First-principles data

Si substituting for Sc at the coincidence interface of Al3Sc(111) with Si-terminated 3C-SiC(111), most stable site, one solute atom per 1.16 nm², matched at 4:13 surface cells, rotated by 13.9°, SiC strained by 4.1% and 4.1%
functional: r2SCAN
remark: an idealized interface, with no sites tried inside the SiC
shortest Si-Si distance from the solute: 2.35 Å
closest Si-Al separation at the solute atom: 2.69 Å
QTAIM charge of the Si solute: -1.10 e
Hirshfeld-projected local moment on the Si impurity atom: 0.00 μ_B
Voronoi cell volume of the Si solute: 16.4 Å3